formula & symmetry & method & E_f [eV per atom] \\
\hline
TaNb3W5 & Imm2 & r²SCAN+D3(BJ)-ATM & -0.05 \\
In5As4Sb & Imm2 & PBEsol & -0.16 \\